Calculated properties

Mg2CdTe3(1 0 1) in Cc, No. 9, Mg2CdTe3 termination above Mg2CdTe3
functional: r2SCAN+rVV10
mean surface energy: 0.44 J/m²
mean tensile surface stress averaged over directions: 0.2 N/m

η-carbide-type Ti4Ir2O(1 1 1), Ti3O termination above Ir and, on the other side, Ir termination above 3 Ti
functional: r2SCAN meta-GGA
mean surface energy: 2.30 J/m²
mean tensile surface stress averaged over directions: 2.5 N/m

pyrite-type SiP2 in Pa-3, (111) surface, ending in P over 4 Si and, on the other side, ending in 3 P over 3 P
functional: r2SCAN meta-GGA
mean surface energy: 1.09 J/m²
mean tensile surface stress averaged over directions: 1.8 N/m

Dy4B4O11F2(1 0 0) in C2/c, No. 15, O termination above Dy and, on the other side, O termination above B2O
functional: r2SCAN meta-GGA
mean surface energy: 1.20 J/m²
filled surface states above valence top: 0.65 eV
empty surface states below conduction bottom: 0.99 eV
mean tensile surface stress averaged over directions: 0.5 N/m

LaPd2Ge2(1 0 1) in I4/mmm, No. 139, La termination above Pd and, on the other side, Pd termination above Ge
functional: r2SCAN meta-GGA
mean surface energy: 1.28 J/m²
mean tensile surface stress averaged over directions: 0.8 N/m

Zn2Sn2As3P(1 1 0) in C2, No. 5, half a layer of As termination above Zn and, on the other side, half a layer of As termination above Zn, As and Sn
functional: r2SCAN+rVV10
mean surface energy: 0.92 J/m²
mean tensile surface stress averaged over directions: 1.6 N/m

ZnFeSnO4(0 1 1) in Imma, No. 74, Sn termination above Zn and, on the other side, Zn termination above 3 O
functional: r2SCAN meta-GGA
mean surface energy: 0.54 J/m²
mean tensile surface stress averaged over directions: -0.5 N/m

Ca2Rh2Ga3Sn in Cm, (001) surface, ending in Ga over CaRh and, on the other side, ending in Ga over Ca
functional: r2SCAN meta-GGA
mean surface energy: 1.12 J/m²
mean tensile surface stress averaged over directions: 0.9 N/m

Ba7TeSe5(0 0 1) in Cmcm, No. 63, Ba termination above Se, Ba and Se and, on the other side, BaTe termination above Ba
functional: r2SCAN+rVV10
mean surface energy: 0.43 J/m²
mean tensile surface stress averaged over directions: -0.1 N/m

CaLa2Ag3 in P4/mmm, (100) surface, ending in CaLa2 over 3 Ag and, on the other side, ending in 3 Ag over CaLa2
functional: r2SCAN meta-GGA
mean surface energy: 0.95 J/m²
mean tensile surface stress averaged over directions: 0.5 N/m

Fe3AlC(10-11) in R-3m, No. 166, Fe2C termination above FeAl and, on the other side, FeAl termination above Fe2C
functional: r2SCAN meta-GGA
mean surface energy: 1.98 J/m²
mean tensile surface stress averaged over directions: 1.6 N/m

ordered Ge0.1875Si0.8125(1 -2 3) in P1, No. 1, Ge2Si6 termination above GeSi7 and, on the other side, GeSi7 termination above Ge2Si6
functional: r2SCAN meta-GGA
mean surface energy: 1.57 J/m²
mean tensile surface stress averaged over directions: 0.4 N/m